Within transition-state theory on rev-vdW-DF2//r²SCAN+rVV10, the reaction O-[C6H12BO2]* + HfCl4 → O-HfCl3* + [C6H12BO2]Cl at a full inhibitor layer of pinacolborane (bound by HBpin + H* → BC6H12O2* + H2; 3.3 per nm²), less one molecule per cell, on amorphous HfO2 with 6.7 OH per nm² (1.19 nm² cell, gas at 10 Pa) (remark: not checked against measurements; one patch of a glass that a learned potential made; with estimated vibrations) is found to have a lg(k/s⁻¹) for the reaction starting from the adsorbed state, 250 °C of 0.2.

Within rev-vdW-DF2//r²SCAN+rVV10, bis(acetylacetonato)dicarbonylruthenium adsorbed on a full inhibitor layer of bis(dimethylamino)dimethylsilane (bound by SiMe2(NMe2)2 → SiC6H17N2* + ½ H2; 1.9 per nm²) on clean ruthenium (0001) surface (in-plane cell area 1.57 nm²) (remark: not checked against measurements) is found to have a molecular adsorption energy (negative if bound) of -0.62 eV.

Within optB88-vdW//r²SCAN+rVV10, trichloro(cyclopentadienyl)hafnium adsorbed on a full inhibitor layer of aniline (bound by aniline → C6H6N* + ½ H2; 2.7 per nm²) on bare W(110) (1.48 nm² cell) (remark: not checked against measurements) is found to have a molecular adsorption energy (negative if bound) of -0.86 eV.

The reaction [C2H3O2]* + Ru(acac)2(CO)2 → [C2H3O2]Ru(acac)2(CO)* + CO (Ru(acac)2(CO)2 = bis(acetylacetonato)dicarbonylruthenium) at a full inhibitor layer of acetic acid (bound by AcOH + OH* → C2H3O2* + H2O; 0.7 per nm²) on methylated amorphous SiO2 (a model of SiOCH), with 2.8 Si-CH3 and 1.4 OH per nm² (1.45 nm² cell, gas at 10 Pa) was studied in transition-state theory on rev-vdW-DF2//r²SCAN+rVV10 (remark: not checked against measurements; crowded by its periodic images; one patch of a glass that a learned potential made; the slab may have a lower form; with estimated vibrations), where its lg(k/s⁻¹) for the reaction starting from the adsorbed state, 250 °C equals -16.2.

The reaction RuO4 → RuO3* + O* at a full inhibitor layer of CF3COOH (bound by CF3COOH → C2O2F3* + ½ H2; 5.6 per nm²) on clean (100) surface of TiN (at a gas pressure of 10 Pa, in a 1.78 nm² simulation cell) was studied in transition-state theory on r²SCAN+rVV10 (remark: not checked against measurements; from a constrained structure, not a true saddle; other bonds change too; the inhibitors move aside, over an unknown barrier; the top is only an upper limit; the top may be a constrained point on the way into the layer; with estimated vibrations), where its log kb (base 10, backward reaction, s⁻¹) at 250 °C equals -1.1.

Within transition-state theory on r²SCAN+rVV10, the reaction Ta(NtBu)(NMe2)3 → Ta(NtBu)(NMe2)2* + NMe2* (Ta(NtBu)(NMe2)3 = (tert-butylimido)tris(dimethylamido)tantalum) at a full inhibitor layer of butanethiol (bound by BuSH → C4H9S* + ½ H2; 6.1 per nm²) on clean copper (111) surface (at a gas pressure of 10 Pa, in a 1.48 nm² simulation cell) (remark: not checked against measurements; a higher saddle may lie on the way; a product has no bond to the surface, and might desorb; a surface atom is drawn up, over an unknown barrier; from a constrained structure, not a true saddle; includes a rearrangement of the surface; the product can fall back, so it assumes a further step that takes 1 s; with estimated vibrations) is found to have a log10 of the site-normalised net rate (s⁻¹) at 150 °C, parallel reactions not considered of -37.5, a log10 of the site-normalised net rate (s⁻¹) at 250 °C, parallel reactions not considered of -33.4 and a log10 of the site-normalised net rate (s⁻¹) at 350 °C, parallel reactions not considered of -30.6.

Within transition-state theory on HSE06-D3(BJ)//r²SCAN+rVV10, the reaction O-H* + MoCl5 → O-MoCl4* + HCl at a full inhibitor layer of (dimethylamino)trimethylsilane (bound by SiMe3(NMe2) + H* → SiC3H9* + C2H7N; 3.4 per nm²), less one molecule per cell, on (OH + H)/Si(100)-(2×1) (1 OH and 1 H per dimer, all OH on the same side of the row) (at a gas pressure of 10 Pa, in a 1.18 nm² simulation cell) (remark: not checked against measurements; an electron may have moved between the precursor and the surface; its electronic state is in doubt; with estimated vibrations) is found to have a log10 of the site-normalised net rate (s⁻¹) at 250 °C, parallel reactions not considered of -4.3, a log10 of the site-normalised net rate (s⁻¹) at 400 °C, parallel reactions not considered of -3.7 and a log10 of the site-normalised net rate (s⁻¹) at 550 °C, parallel reactions not considered of -3.3.

Within r²SCAN+rVV10, tricarbonyl(trimethylenemethane)ruthenium adsorbed on a full inhibitor layer of butylphosphonic acid (bound by BuPO3H2 + OH* → PC4H10O3* + H2O; 4.7 per nm²) on OH-terminated amorphous Ta2O5 (4.7 OH nm⁻²) (in-plane cell area 1.27 nm²) (remark: not checked against measurements; one patch of a glass that a learned potential made; the slab has a lower form) is found to have a molecular adsorption energy (negative if bound) of -0.55 eV.